DFT results

boron nitride (P-6m2) / r2SCAN+rVV10 / conduction-band effective mass: 0.77 m₀